crystal & space group & theory & e-ph coupling parameter for 0.1 doped holes per atom using the r²SCAN functional & r2SCAN ω_ln for hole doping of 0.1 per atom [meV] & superconducting T_c from an anisotropic r2SCAN calculation at a hole concentration of 0.1 per atom [K] & superconducting critical temperature T_c at a hole concentration of 0.1 per atom in r2SCAN [K] \\
\hline
Y2MgTe4 & Fd-3m & r²SCAN & 0.31 & 6.3 & 0.0 & 0.0 \\
ZnAlAsSe & R3m & r²SCAN & 0.40 & 14.5 & 0.6 & 0.5 \\
CsHgScTe3 & Cmcm & r²SCAN & 0.30 & 6.5 & 0.0 & 0.0 \\
rock-salt PbSe & Fm-3m & r²SCAN & 0.58 & 8.5 & 2.2 & 1.9 \\
Cu2HgGeTeS3 & Cm & r²SCAN & 0.25 & 11.9 & 0.0 & 0.0 \\
stannite Cu2ZnSiTe4 & - & r²SCAN & 0.30 & 10.1 & 0.0 & 0.0 \\
MgBe2As2 & P-3m1 & r²SCAN & 0.37 & 24.4 & 0.6 & 0.6 \\
MgHg3Te4 & P-43m & r²SCAN & 0.30 & 4.9 & 0.0 & 0.0 \\